First-principles data

formula & space group & method & result \\
\hline
Sc6C3Se2 & C2/m & r2SCAN meta-GGA & net magnetization 0.09 μB/atom \\
MgCd$_2$O$_3$ & Cc & r2SCAN meta-GGA & Mg-site V$_{zz}$ -0.25 ×10²¹ V/m²; Mg-site field-gradient asymmetry parameter 0.28; unsigned quadrupole coupling constant (QCC) of Mg 1.21 MHz; highest nuclear quadrupole resonance frequency of magnesium 0.359 MHz \\
MnScInS$_3$ & Cmcm & r2SCAN meta-GGA & energy separation to the next valence band of the same spin 0.52 eV \\
SrPb5Te6 & C2/m & r²SCAN+rVV10 & theoretical lowest direct bandgap 1.36 eV; bandgap calculated with spin–orbit coupling (SOC) 0.55 eV \\
Pr5As2O10Cl & C2/m & r2SCAN meta-GGA & unsigned quadrupole coupling constant (QCC) of Cl 7.42 MHz; highest nuclear quadrupole resonance frequency of chlorine 4.21 MHz \\
Ti$_2$(PO$_4$)$_2$(SeO$_4$) & Cc & r²SCAN shifted to the HSE06 gap & refractive index n at 50° from [100] (λ = 589 nm) 1.86; real part of the refractive index for E ∥ b at 589 nm 1.90; n (λ = 589 nm, E at 16° to c) 1.91 \\
V$_2$CrPd$_9$ & P4/mmm & r2SCAN meta-GGA & mean atomic volume 14.7 Å^3/atom \\
Yb$_3$Re$_2$O$_{10}$ & C2/m & HSE06 hybrid DFT & theoretical lowest direct bandgap 0.76 eV \\
CuZn$_5$ & Pmma & r2SCAN meta-GGA & interband ε$_2$ at 3 eV 20; interband ε$_2$ at 5 eV 3.5 \\
Ho$_4$Ir$_7$Ge$_6$ & Im-3m & r2SCAN meta-GGA & Bader partial charge averaged over Ho sites 1.72 e; Bader partial charge averaged over Ir sites -0.97 e; Bader partial charge averaged over Ge sites -0.01 e \\
C$_{24}$H$_{32}$N$_8$O$_6$S$_2$ & P-1 & r²SCAN+rVV10 & S-site V$_{zz}$ 2.37 ×10²¹ V/m²; S-site field-gradient asymmetry parameter 0.81; unsigned quadrupole coupling constant (QCC) of S 3.97 MHz; highest nuclear quadrupole resonance frequency of sulfur 2.20 MHz \\
Sr$_2$YbS$_3$ & P-3m1 & r²SCAN+rVV10 & mean atomic volume 25.1 Å^3/atom \\
Fe$_6$Pd$_{12}$Zn & R-3 & r2SCAN meta-GGA & iron 3d occupation number per atom 6.4; barycentre of the filled part of the Fe 3d band referenced to the Fermi energy -3.59 eV; palladium 4d occupation number per atom 9.4; barycentre of the filled part of the Pd 4d band referenced to the Fermi energy -3.17 eV; zinc 3d occupation number per atom 10; barycentre of the filled part of the Zn 3d band referenced to the Fermi energy -7.18 eV \\
RbGeBrF$_2$ & P2$_1$/m & r²SCAN+rVV10 & Ge–F nearest-neighbor distance 1.83 Å; Ge–Br nearest-neighbor distance 2.59 Å; Rb–F nearest-neighbor distance 2.82 Å \\
bismuth oxysulfide & I4/mmm & r2SCAN meta-GGA & formation enthalpy -1.04 eV atom⁻¹ \\
ScMgRu & Cmcm & r2SCAN meta-GGA & mean atomic volume 17.6 Å^3/atom \\
La3Cr2CmV2O12 & Pmm2 & HSE06 hybrid DFT & theoretical lowest direct bandgap 2.48 eV; bandgap calculated with spin–orbit coupling (SOC) 2.44 eV \\
C$_{12}$H$_{14}$ClNO$_2$S & P-1 & r²SCAN+rVV10 & formation enthalpy -0.19 eV atom⁻¹ \\
MgInGa3 & P21/c & r2SCAN meta-GGA & indium 5s occupation number per atom 1.2; barycentre of the filled part of the In 5s band referenced to the Fermi energy -4.69 eV; indium 5p occupation number per atom 1.7; barycentre of the filled part of the In 5p band referenced to the Fermi energy -3.58 eV; gallium 4s occupation number per atom 1.2; barycentre of the filled part of the Ga 4s band referenced to the Fermi energy -6.17 eV \\
SBr$_3$Cl & Pmn2$_1$ & r²SCAN+rVV10 shifted to the HSE06 gap & refractive index at 589 nm for light polarized along a 3.05; real part of the refractive index for E ∥ b at 589 nm 2.00; refractive index n in the crystallographic c direction at λ = 589 nm 2.56 \\
Ca$_4$Au$_3$In & Pmmm & r2SCAN meta-GGA & Bader partial charge averaged over Ca sites 1.37 e; Bader partial charge averaged over Au sites -1.43 e; Bader partial charge averaged over In sites -1.18 e \\
Ca$_2$YMoO$_6$ & C2/m & HSE06 hybrid DFT & theoretical band gap 1.67 eV \\
Ra$_2$H$_2$Te & I4/mmm & r²SCAN+rVV10 shifted to the HSE06 gap & theoretical E$_{onset}$ − E$_g$ 0.14 eV; direct absorption onset at α = 10 μm⁻¹ 3.46 eV; direct contribution to the absorption coefficient at 589 nm 0.00 per μm; ideal solar cell efficiency for a 0.5 μm thick absorber with direct absorption only 7.5 % \\
LaPt$_4$In$_6$ & I-42m & r2SCAN meta-GGA & plasma frequency ω$_p$ 2.77 eV; root-mean-square Fermi velocity 6.20 ×10⁵ m/s; ρλ 40.2 ×10⁻¹⁶ Ω m²; lowest plasma frequency ω$_p$ 2.21 eV; largest principal plasma frequency 3.01 eV; electrical resistivity times electron mean free path (ρ·λ) for transport along the best axis 34.7 ×10⁻¹⁶ Ω m² \\
CoFeGe4 & I4/mcm & r2SCAN meta-GGA & iron 3d occupation number per atom 6.9; barycentre of the filled part of the Fe 3d band referenced to the Fermi energy -2.51 eV; cobalt 3d occupation number per atom 8.0; barycentre of the filled part of the Co 3d band referenced to the Fermi energy -2.16 eV; germanium 4s occupation number per atom 1.5; barycentre of the filled part of the Ge 4s band referenced to the Fermi energy -8.70 eV \\
TaWB$_2$ & Amm2 & r2SCAN meta-GGA & Ta-site V$_{zz}$ 3.14 ×10²¹ V/m²; Ta-site field-gradient asymmetry parameter 0.04; unsigned quadrupole coupling constant (QCC) of Ta 241 MHz; highest nuclear quadrupole resonance frequency of tantalum 51.6 MHz; W-site V$_{zz}$ -8.44 ×10²¹ V/m²; W-site field-gradient asymmetry parameter 0.68 \\
TaSeS & P3m1 & r²SCAN+rVV10 & bulk resistivity times mean free path along the axis where the product is largest 64.6 ×10⁻¹⁶ Ω m² \\
MoFe$_2$Ni$_9$ & P4/mmm & r2SCAN meta-GGA & reflectance at a wavelength of 450 nm 65 %; reflectance at a wavelength of 550 nm 67 %; reflectance at a wavelength of 633 nm 69 %; reflectance at a wavelength of 650 nm 69 % \\
Ca$_2$Sb$_3$ & Pnna & r²SCAN+rVV10 & Bader partial charge averaged over Ca sites 1.40 e; Bader partial charge averaged over Sb sites -0.93 e \\
Ca$_2$Pd$_2$Pt$_2$As$_3$ & I-4m2 & r2SCAN meta-GGA & palladium 4d occupation number per atom 9.3; barycentre of the filled part of the Pd 4d band referenced to the Fermi energy -3.07 eV; platinum 5d occupation number per atom 9.0; barycentre of the filled part of the Pt 5d band referenced to the Fermi energy -3.38 eV; arsenic 4s occupation number per atom 1.7; barycentre of the filled part of the As 4s band referenced to the Fermi energy -11.86 eV \\
Ca$_2$AgAuP$_2$ & P-6m2 & r2SCAN meta-GGA & total solar absorptance of an opaque surface 61 %; luminous transmittance T$_{lum}$ for a 10 nm thin film 24 %; hyperbolic bandwidth 0.00 eV; average interband contribution to Im(ε) in the 800–2500 nm range 4.8 \\
Ce$_2$SmY$_3$N$_6$ & C2/m & r2SCAN meta-GGA & formation enthalpy -1.83 eV atom⁻¹ \\